DFT results

We ran hybrid DFT (HSE06) on C22H26CuF6N6O2Si [P-1] and found that its computed band gap is 3.36 eV.